Simulation summary

an O vacancy holding two H in amorphous Ga-Zn oxide (Ga:Zn = 1:5), 7 sampled sites that can trap electrons, Fermi level at the conduction band minimum / HISS (remark: a learned potential made the glass; not checked against measurements) / fraction of sites with stable charge state 0: 86 % / fraction of sites with stable charge state +2: 14 %